Calculated properties

Compound  Space group  System  Theory  Result
Ba2MnSnO6  P-3m1, No. 164  -  DFT (PBE)  lowest optical phonon frequency at Γ (imaginary shown as negative) 49.60 cm^-1
ordered In0.5Ga0.5S  P-6m2, No. 187  uniaxial [0001] strain of -1.5%  PBE+D3(BJ)  strain energy E_s 0.822 meV atom⁻¹; uniaxial tensile stress (negative in compression) -0.660 GPa